aluminum nitride (AlN), Mg-Be pair (MgAl–BeAl), charge -1, spin 1/2, about Cs symmetry, nucleus: Al with 4 N at 1.87 to 1.92 Å, 2.79 Å from the atom with the most spin by DD-PBE0 on HSE06 geometries (remark: the isotropic part lacks core polarization) → ²⁷Al Fermi contact coupling A_iso 3.00 MHz, ²⁷Al anisotropic hyperfine constant b (A∥ = a + 2b) 0.36 MHz
α-alumina, Zr-Hf pair (ZrAl–HfAl), charge -1, spin 1/2, about C1 symmetry, nucleus: Al with 6 O at 1.82 to 1.99 Å, 3.23 Å from the atom with the most spin by DD-PBE0 on HSE06 geometries (remark: the isotropic part lacks core polarization) → ²⁷Al Fermi contact coupling A_iso 17.1 MHz, ²⁷Al anisotropic hyperfine constant b (A∥ = a + 2b) 0.42 MHz